DFT results

Compound & Theory & Remark & Result & expt. \\
\hline
junction between Ga0.5625In0.4375Sb and In0.5Al0.5As0.3125Sb0.6875, pseudomorphic on In0.375Al0.625Sb(001) & HSE06 with spin–orbit coupling & - & conduction band offset (In0.5Al0.5As0.3125Sb0.6875 relative to Ga0.5625In0.4375Sb) 0.251 eV; valence band offset (Ga0.5625In0.4375Sb relative to In0.5Al0.5As0.3125Sb0.6875) 0.286 eV; calculated bandgap of Ga0.5625In0.4375Sb 0.227 eV; calculated bandgap of In0.5Al0.5As0.3125Sb0.6875 0.764 eV & - \\
InAs/InAs0.5625P0.4375 on GaSb(001) & HSE06 with spin–orbit coupling & - & conduction band offset (InAs0.5625P0.4375 relative to InAs) 0.203 eV; valence band offset (InAs relative to InAs0.5625P0.4375) 0.0991 eV; calculated bandgap of InAs 0.263 eV; calculated bandgap of InAs0.5625P0.4375 0.565 eV & - \\
junction between AlAs and Ga0.3125Al0.6875As, pseudomorphic on AlAs(110) & HSE06 with spin–orbit coupling & - & conduction band offset (Ga0.3125Al0.6875As relative to AlAs) 0.166 eV; valence band offset (AlAs relative to Ga0.3125Al0.6875As) -0.190 eV; calculated bandgap of AlAs 1.99 eV; calculated bandgap of Ga0.3125Al0.6875As 1.97 eV & - \\
junction between Ga0.5625In0.4375As and In0.125Al0.75Ga0.125As, pseudomorphic on In0.125Al0.875As(001) & HSE06 with spin–orbit coupling & - & conduction band offset (In0.125Al0.75Ga0.125As relative to Ga0.5625In0.4375As) 0.660 eV; valence band offset (Ga0.5625In0.4375As relative to In0.125Al0.75Ga0.125As) 0.506 eV; calculated bandgap of Ga0.5625In0.4375As 0.764 eV; calculated bandgap of In0.125Al0.75Ga0.125As 1.93 eV & - \\
junction between Ga0.4375In0.5625As and In0.75Al0.25As0.625P0.375, pseudomorphic on InAs(001) & HSE06 with spin–orbit coupling & - & conduction band offset (In0.75Al0.25As0.625P0.375 relative to Ga0.4375In0.5625As) 0.417 eV; valence band offset (Ga0.4375In0.5625As relative to In0.75Al0.25As0.625P0.375) 0.273 eV; calculated bandgap of Ga0.4375In0.5625As 0.208 eV; calculated bandgap of In0.75Al0.25As0.625P0.375 0.897 eV & - \\
junction between GaAs and In0.625Al0.0625Ga0.3125As0.625P0.375, pseudomorphic on In0.625Al0.0625Ga0.3125As0.625P0.375(001) & HSE06 with spin–orbit coupling & - & conduction band offset (In0.625Al0.0625Ga0.3125As0.625P0.375 relative to GaAs) -0.0781 eV; valence band offset (GaAs relative to In0.625Al0.0625Ga0.3125As0.625P0.375) 0.307 eV; calculated bandgap of GaAs 0.790 eV; calculated bandgap of In0.625Al0.0625Ga0.3125As0.625P0.375 1.02 eV & - \\
junction between Ag0.5K0.5SbO3 and KTaO3, pseudomorphic on NaTaO3(001) & a dielectric-dependent hybrid with spin–orbit coupling & this method failed a lab check: barrier for electrons & conduction band offset (KTaO3 relative to Ag0.5K0.5SbO3) 1.93 eV & - \\
junction between GaSb and InSb0.0625As0.9375, pseudomorphic on Al0.0625Ga0.9375Sb(110) & HSE06 with spin–orbit coupling & - & conduction band offset (InSb0.0625As0.9375 relative to GaSb) -0.906 eV; valence band offset (GaSb relative to InSb0.0625As0.9375) 0.529 eV; calculated bandgap of GaSb 0.585 eV; calculated bandgap of InSb0.0625As0.9375 0.207 eV & - \\
β-Ga2O3/β-AlGaO3 on β-Ga2O3(−201) & a dielectric-dependent hybrid with spin–orbit coupling & - & conduction band offset (β-AlGaO3 relative to β-Ga2O3) 0.850 eV; calculated bandgap of β-Ga2O3 5.05 eV; calculated bandgap of β-AlGaO3 6.05 eV & - \\
junction between Ge and Ge0.9375Si0.0625, pseudomorphic on Si(110) & HSE06 with spin–orbit coupling & - & conduction band offset (Ge0.9375Si0.0625 relative to Ge) -0.00444 eV; valence band offset (Ge relative to Ge0.9375Si0.0625) 0.0881 eV; calculated bandgap of Ge 0.173 eV; calculated bandgap of Ge0.9375Si0.0625 0.257 eV & - \\
junction between AlSb and GaSb, pseudomorphic on AlP0.125Sb0.875(001) & HSE06 with spin–orbit coupling & - & conduction band offset (GaSb relative to AlSb) -0.340 eV; valence band offset (AlSb relative to GaSb) -0.453 eV; calculated bandgap of AlSb 1.40 eV; calculated bandgap of GaSb 0.612 eV & the interface of GaSb with AlSb: conduction band offset = 0.487 eV (AlSb's edge is the higher, 300 K), valence band offset = 0.4 eV (GaSb's edge is the higher, 300 K) \\
LaScO3/La0.5Bi0.5LuO3 on La0.5Bi0.5LuO3(001) & a dielectric-dependent hybrid with spin–orbit coupling & this method failed a lab check: barrier for electrons & conduction band offset (La0.5Bi0.5LuO3 relative to LaScO3) -1.30 eV & - \\
GaAs0.9375Sb0.0625/Al0.25Ga0.75As0.5625Sb0.4375 on GaAs(001) & HSE06 with spin–orbit coupling & - & conduction band offset (Al0.25Ga0.75As0.5625Sb0.4375 relative to GaAs0.9375Sb0.0625) 0.361 eV; valence band offset (GaAs0.9375Sb0.0625 relative to Al0.25Ga0.75As0.5625Sb0.4375) -0.368 eV; calculated bandgap of GaAs0.9375Sb0.0625 1.13 eV; calculated bandgap of Al0.25Ga0.75As0.5625Sb0.4375 1.13 eV & - \\
junction between Ga0.8125In0.1875As and In0.1875Al0.3125Ga0.5As, pseudomorphic on GaAs(110) & HSE06 with spin–orbit coupling & - & conduction band offset (In0.1875Al0.3125Ga0.5As relative to Ga0.8125In0.1875As) 0.334 eV; valence band offset (Ga0.8125In0.1875As relative to In0.1875Al0.3125Ga0.5As) 0.174 eV; calculated bandgap of Ga0.8125In0.1875As 1.06 eV; calculated bandgap of In0.1875Al0.3125Ga0.5As 1.56 eV & - \\
junction between GaSb0.3125P0.6875 and Ga0.6875In0.3125As, pseudomorphic on Ga0.6875In0.3125As(001) & HSE06 with spin–orbit coupling & - & conduction band offset (Ga0.6875In0.3125As relative to GaSb0.3125P0.6875) -0.559 eV; valence band offset (GaSb0.3125P0.6875 relative to Ga0.6875In0.3125As) 0.192 eV; calculated bandgap of GaSb0.3125P0.6875 1.16 eV; calculated bandgap of Ga0.6875In0.3125As 0.793 eV & - \\
junction between Hg0.5Mg0.5S0.4375Te0.5625 and CdTe0.8125Se0.1875, pseudomorphic on Zn0.25Mg0.75Te(001) & HSE06 with spin–orbit coupling & - & conduction band offset (CdTe0.8125Se0.1875 relative to Hg0.5Mg0.5S0.4375Te0.5625) 0.290 eV; valence band offset (Hg0.5Mg0.5S0.4375Te0.5625 relative to CdTe0.8125Se0.1875) -0.278 eV; calculated bandgap of Hg0.5Mg0.5S0.4375Te0.5625 1.14 eV; calculated bandgap of CdTe0.8125Se0.1875 1.16 eV & - \\